tellurium dioxide [Aea2, no. 41]; PBEsol+D3(BJ) (remark: doubtful: it relaxed to a cell whose proportions differ from the given one's by over 8%); lowest optical phonon at the zone centre (negative if imaginary) -77.11 cm⁻¹
LiAgGa2S4 [I-42m, no. 121]; HSE06; lowest optical phonon at the zone centre (negative if imaginary) 63.11 cm⁻¹